crystal & symmetry & case & method & atomic volume [Å³/atom] \\
\hline
YNiC2 & Amm2 & -1% biaxial strain in the (001) plane & DFT (LDA) & 11 \\